Calculated properties

With derived from G0W0 with the Bethe-Salpeter equation (from r2SCAN), we obtain for NaAlSeCl₂ (Ima2) a calculated mismatch between the optical gap and 5.2 eV of 0.25 eV.
With r2SCAN, we obtain for AcTh₂P₂ (I4/mmm) a net magnetic moment of 0.00 μB/atom.
With r2SCAN, we obtain for MnCo₂B₃ (Cmcm) a net magnetic moment of 0.44 μB/atom.
Calculations on Hf₄SiAsTe₃ (R3m) with r2SCAN+rVV10 yield a formation energy of -0.91 eV/atom.
With PBE, we obtain for Pr₂SiB₅ (Cmmm) a volume of 13.4 Å³/atom.
Calculations on froodite (PdBi₂) with PBE yield a net magnetic moment of 0.00 μB/atom.
With r2SCAN, we obtain for VCuZn₂Ga₂ (C2/m) a shear modulus of 36 GPa and a Young's modulus of 96 GPa.
With r2SCAN, we obtain for LuPdCd (P6̄2m) a density of 10.59 g/cm³, a cohesive energy of 3.86 eV/atom and a states at Fermi level of 0.67 per eV per atom.
Calculations on MnRhGa (P6₃/mmc) with r2SCAN (remark: the magnetic order is undecided) yield a net magnetic moment of 1.29 μB/atom.
With r2SCAN+D4, we obtain for (S₂Cl₃)₂(SO₄) (C2) a volume of 22.3 Å³/atom.
Calculations on tungsten oxytrichloride (P1̄) with r2SCAN+rVV10 yield a bulk modulus of 22 GPa.
Calculations on cadmium telluride (P3̄m1) with HSE06 yield a calculated least direct gap of 1.59 eV. When CdTe (zincblende, F-43m) is measured, the band gap is 1.43 eV (298 K).